First-principles data

Q: What does GW (G₀W₀@PBE) give for Ba2H3Br (P-3m1) (shear strain of +4.5% between the [11-20] and [1-100] directions)?
A: The computed bandgap is 3.6 eV.

Task: estimate the DFT-r2SCAN result for Zr2N (I41/amd).
Answer: heat of formation -1.4 eV per atom

Q: What does GFN1-xTB (tight binding) give for rock-salt boron arsenide?
A: The computed bandgap is 0.0 eV.
In the lab, BAs (F-43m) shows a band gap of 1.8 eV (approximate value).

Task: estimate the PET-OMat-S (machine-learned potential) result for In2GaN3 (I-4m2).
Answer: heat of formation -0.1 eV per atom

Task: estimate the DFT-PBEsol result for In4AlN2Sb3 (R3m).
Answer: average DOS within approximately ±0.2 eV of the Fermi level 0.280 states/eV per atom

Q: What does r2SCAN+D3(BJ) give for AgCuCdSiSe4 (I-4) (+1.2% uniaxial strain along [110])?
A: The average volume per atom is 24 Å3/atom.

Task: estimate the DFT-r2SCAN result for Ge4S7Te (R3m).
Answer: K_0 53 GPa

Q: What does HSE12s give for HfZn5 (Cmmm)?
A: The lowest optical phonon frequency at Γ (imaginary shown as negative) is 92.57 1/cm.

Task: estimate the MS-B86bl result for Hf2Ta3Pt (R-3m).
Answer: heat of formation -0.4 eV per atom

Task: estimate the DFT-HSE06 result for Ga4AlInAs2Sb4 (C2).
Answer: electron effective mass 0.05 m_e

Task: estimate the DFT-r2SCAN result for ordered Si0.5Ge0.125Sn0.375 (Cmm2).
Answer: average volume per atom 26 Å3/atom

Task: estimate the PET-OMAD-S (machine-learned potential) result for B6As5N (P31m).
Answer: aggregate shear-wave velocity V_S 5.119 km s⁻¹ and θ_D from the mean sound velocity 731.2 K